Computed values

Compound	Symmetry	Method	Remark	Magnetic moment [μB/atom]
FePtNi₂B₂	No. 42	optB88-vdW	-	0.32
La₂CrCoO₆	No. 148	r2SCAN+rVV10	doubtful: the run may have ended in a false, metastable or unconverged electronic or spin state	0.67